First-principles data

A neutral oxygen interstitial defect (Oᵢ) in Ti₄Co₇Ge₆ (Im-3m) (34-atom cell, from the pure elements) was studied in MS1 (remark: doubtful: it includes the strain energy of another functional's geometry), where its energy of formation equals -0.55 eV.
Within DFT (r2SCAN), a (110) slab of NbW₂Mo (Fm-3m) (6.7 Å film) is found to have a specific surface energy of 3.27 J/m².
A substitutional tellurium impurity at the chlorine site (Te_Cl) in KAuCl₂ (P6₃/mmc) (1 in 16) was studied in DFT (r2SCAN), where its lattice parameter along the a axis equals 4.866 Å, its c equals 14.83 Å, its mean dopant–nearest-neighbour distance equals 2.463 Å and its per-atom volume change ΔV/V0 equals 1.332 %.
Within AM05, a neutral vacancy on the nickel sublattice (V_Ni) (next to 4 Fe, 4 Ni, 2 Pd and 2 Pt) in Fe₃Pt₄PdNi₄ (Pm) (24-atom cell) is found to have a N(E) within ~0.4 eV of EF of 0.993 states/eV per atom, a spin polarization ratio near the Fermi energy of -50.11 %, a M_tot per cell of 26.83 μ_B and a maximum local spin moment of 3.111 μ_B.
Within DFT (LDA), a substitutional phosphorus impurity at the nitrogen site (P_N) (next to 1 Al and 3 Ga) in ordered In₀.₁₂₅Ga₀.₆₂₅Al₀.₂₅N (P-4m2) (1 in 16) (remark: doubtful: it includes the strain energy of another functional's geometry) is found to have an energy of substitution of 2.52 eV.
Within hybrid DFT (HSE06), a (11-20) slab of TiMo₃Ga₂C₂ (P3m1) (4.5 Å film) is found to have an E_vac − EF of 3.86 eV.
Within DFT (r2SCAN), a two-dimensional crystal of InClBr₂ (C2) (3 layers) is found to have an ionisation energy of 7.75 eV.
KRhTe₂ (P-3m1) was studied in hybrid DFT (HSE06) (remark: doubtful: it includes the strain energy of another functional's geometry), where its formation enthalpy equals -0.84 eV atom⁻¹.